| Crystal | Space group | Functional | Result |
|---|---|---|---|
| Tb3Os | Pnma | r2SCAN meta-GGA | interband contribution to ε_2 at 0.5 eV 68; interband contribution to ε_2 at 0.75 eV 49; interband contribution to ε_2 at 1 eV 40; interband contribution to ε_2 at 1.25 eV 26; interband contribution to ε_2 at 1.5 eV 20; interband contribution to ε_2 at 2 eV 21 |
| Gd2(CN2)NBr | Cmmm | r2SCAN meta-GGA | compression modulus 88 GPa |